{"compound": "non-crystalline SiO₂ with 4.1 surface OH groups per square nanometer", "system": "reaction O-H* + CoCp2 → O-Co(C5H5)* + CpH (CoCp2 = bis(cyclopentadienyl)cobalt) at a full inhibitor layer of bis(dimethylamino)dimethylsilane (bound by SiMe2(NMe2)2 + H* → SiC4H12N* + C2H7N; 2.1 per nm²), less one molecule per cell,, A = 1.45 nm², P = 10 Pa", "method": "transition-state theory on rev-vdW-DF2//r2SCAN+rVV10", "remark": "not checked against measurements; from a constrained structure, not a true saddle; one patch of a glass that a learned potential made; the reference layer relaxed to a lower form; the slab has a lower form; with estimated vibrations", "Arrhenius activation energy of the reaction from the adsorbed state (250 °C) [eV]": 1.26, "log10 of the rate constant of the reaction from the adsorbed state in s⁻¹ (250 °C)": -1.0, "log10 of the reverse rate constant in s⁻¹ (250 °C)": 4.8, "log10 of the reaction probability per collision (250 °C)": -12.3}
{"compound": "clean ruthenium (0001) surface", "system": "reaction [C2H3O2]* + Ru(PhEt)(Et-chd) → [C2H3O2]Ru(PhEt)* + Et-chd (Ru(PhEt)(Et-chd) = (1-ethyl-1,4-cyclohexadiene)(ethylbenzene)ruthenium) at a full inhibitor layer of acetic acid (bound by AcOH → C2H3O2* + ½ H2; 7.6 per nm²), A = 1.57 nm², P = 10 Pa", "method": "transition-state theory on optB88-vdW//r2SCAN+rVV10", "remark": "not checked against measurements; a higher saddle may lie on the way; from a constrained structure, not a true saddle; with estimated vibrations", "Arrhenius activation energy of the reaction from the adsorbed state (250 °C) [eV]": 3.16, "log10 of the rate constant of the reaction from the adsorbed state in s⁻¹ (250 °C)": -15.4, "log10 of the reaction probability per collision (250 °C)": -29.1}
{"compound": "non-crystalline Al₂O₃ with 7.2 surface OH groups per square nanometer", "system": "reaction W(CO)6 → W(CO)5* + CO, A = 1.11 nm², P = 10 Pa", "method": "transition-state theory on ωB97M-V//r2SCAN+rVV10", "remark": "r2SCAN+rVV10 missed its lab check on sticking probabilities; includes a surface proton's move; one patch of a glass that a learned potential made; other bonds change too; the slab has a lower form", "Arrhenius activation energy of the reaction from the adsorbed state (250 °C) [eV]": 1.42, "log10 of the rate constant of the reaction from the adsorbed state in s⁻¹ (250 °C)": -0.8}
{"compound": "non-crystalline HfO₂ with 6.7 surface OH groups per square nanometer", "system": "reaction O-H* + Ru(tmm)(CO)3 → O-Ru(CO)3(tmm·H)* (Ru(tmm)(CO)3 = tricarbonyl(trimethylenemethane)ruthenium) at a full inhibitor layer of 3-hexyne (bound by hexyne + H* → C6H11*; 2.5 per nm²), less one molecule per cell,, A = 1.19 nm², P = 10 Pa", "method": "transition-state theory on rev-vdW-DF2//r2SCAN+rVV10", "remark": "not checked against measurements; from a constrained structure, not a true saddle; one patch of a glass that a learned potential made; the true top may be higher; with estimated vibrations", "Arrhenius activation energy of the reaction from the adsorbed state (250 °C) [eV]": 1.36, "log10 of the rate constant of the reaction from the adsorbed state in s⁻¹ (250 °C)": -1.2, "log10 of the reverse rate constant in s⁻¹ (250 °C)": 5.9, "log10 of the forward rate per site in s⁻¹, ignoring the reverse reaction (250 °C)": -9.0}
{"compound": "amorphous Si3N4 with 4.3 NH2 and 4.3 NH per nm²", "system": "reaction N-H* + HfCl4 → N-HfCl3* + HCl at a full inhibitor layer of hexafluoroacetylacetone (enol) (bound by Hhfac + NH2* → C5HO2F6* + NH3; 1.7 per nm²), less one molecule per cell,, 1.16 nm² cell, gas at 10 Pa", "method": "transition-state theory on optB88-vdW//r2SCAN+rVV10", "remark": "not checked against measurements; an unconfirmed saddle; its edge-sharing tetrahedra may be unusually reactive; one patch of a glass that a learned potential made; the slab has a lower form; with estimated vibrations", "Arrhenius activation energy of the reaction from the adsorbed state (250 °C) [eV]": 1.30, "log10 of the rate constant of the reaction from the adsorbed state in s⁻¹ (250 °C)": 0.5, "log10 of the reaction probability per collision (250 °C)": -0.4}
{"compound": "bare TiN(100) slab", "system": "reaction TiCl4 → TiCl3* + Cl*, A = 1.16 nm², P = 10 Pa", "method": "transition-state theory on rev-vdW-DF2//r2SCAN+rVV10", "remark": "this method missed its lab check on sticking probabilities; a structure isn't fully relaxed; the path was followed in a higher electronic state", "Arrhenius activation energy of the reaction from the adsorbed state (250 °C) [eV]": 1.22, "log10 of the rate constant of the reaction from the adsorbed state in s⁻¹ (250 °C)": 1.6, "log10 of the reverse rate constant in s⁻¹ (250 °C)": 10.8, "log10 of the forward rate per site in s⁻¹, ignoring the reverse reaction (250 °C)": 1.6}
{"compound": "clean copper (111) surface", "system": "reaction Hf(NO3)4 → HfN4O12* (with its ring open) at a full inhibitor layer of butanethiol (bound by BuSH → C4H9S* + ½ H2; 6.1 per nm²), less one molecule per cell,, A = 1.48 nm², P = 10 Pa", "method": "transition-state theory on rev-vdW-DF2//r2SCAN+rVV10", "remark": "not checked against measurements; from a constrained structure, not a true saddle; the adsorbed precursor is ionized, so this holds only at about one per cell; the inhibitors move aside, over an unknown barrier; the top may be a constrained point on the way into the layer; with estimated vibrations", "Arrhenius activation energy of the reaction from the adsorbed state (250 °C) [eV]": 2.41, "log10 of the rate constant of the reaction from the adsorbed state in s⁻¹ (250 °C)": -9.8}
{"compound": "clean tungsten (110) surface", "system": "reaction HfCl4 → HfCl3* + Cl* at a full inhibitor layer of dichlorodimethylsilane (bound by SiMe2Cl2 → SiC2H6* + 2 Cl*; 2.0 per nm²), less one molecule per cell,, A = 1.48 nm², P = 10 Pa", "method": "transition-state theory on optB88-vdW//r2SCAN+rVV10", "remark": "not checked against measurements; from a constrained structure, not a true saddle; the inhibitors move aside, over an unknown barrier; with estimated vibrations", "Arrhenius activation energy of the reaction from the adsorbed state (250 °C) [eV]": 0.42, "log10 of the rate constant of the reaction from the adsorbed state in s⁻¹ (250 °C)": 9.1, "log10 of the reverse rate constant in s⁻¹ (250 °C)": 11.1, "log10 of the forward rate per site in s⁻¹, ignoring the reverse reaction (250 °C)": 4.1}